crystal & symmetry & case & functional & remark & result \\
\hline
BaSrCdCl$_6$ & Imm2 & - & GAM & - & relative permittivity ε$_r$ (electronic contribution, averaged over directions) 3.146; long-wavelength index of refraction (isotropic average) 1.774 \\
CsGeSeS$_2$ & P1 & - & DFT-r2SCAN & - & relative permittivity ε$_r$ (electronic contribution, averaged over directions) 4.054; long-wavelength index of refraction (isotropic average) 2.014 \\
SrTlAlTeSe$_3$ & Aem2 & - & DFT-r2SCAN & doubtful & relative permittivity ε$_r$ (electronic contribution, averaged over directions) 8.713; long-wavelength index of refraction (isotropic average) 2.952 \\
NaInSe$_2$ & P-3m1 & - & DFT-PBEsol & doubtful & relative permittivity ε$_r$ (electronic contribution, averaged over directions) 7.701; long-wavelength index of refraction (isotropic average) 2.775 \\
CsTiO$_6$Cl & P312 & biaxially strained by +2.4% in the (0001) plane, cell otherwise fixed & DFT-PBEsol & doubtful & relative permittivity ε$_r$ (electronic contribution, averaged over directions) 4.054; long-wavelength index of refraction (isotropic average) 2.013 \\
MgY2SiO6 & R-3 & - & DFT (LDA) & - & relative permittivity ε$_r$ (electronic contribution, averaged over directions) 4.235; long-wavelength index of refraction (isotropic average) 2.058; double refraction (n$_e$ − n$_o$) -0.044 \\
MgZn2SSeTe & P1 & - & DFT-PBEsol & doubtful & relative permittivity ε$_r$ (electronic contribution, averaged over directions) 6.619; long-wavelength index of refraction (isotropic average) 2.573 \\
GaAl4N5 & I-4 & - & DFT-PBEsol & - & relative permittivity ε$_r$ (electronic contribution, averaged over directions) 4.861; long-wavelength index of refraction (isotropic average) 2.205; double refraction (n$_e$ − n$_o$) -0.002 \\